{"formula": "SiH₄* → SiH₃* + H* on F-precovered, Si-terminated tetragonal MoSi₂(112) (16.9 F/nm²)", "case": "1.24 nm² cell", "xc": "RPBE//rev-vdW-DF2", "remark": "not checked against measurements; the surface itself rearranges; the layer rearranges into a higher form than its reference, and a lower one may exist; the layer has a lower arrangement that the search missed; may include a further rebuilding of the surface", "reaction energy relative to isolated adsorbed species, without coadsorbate interactions [eV]": 1.04}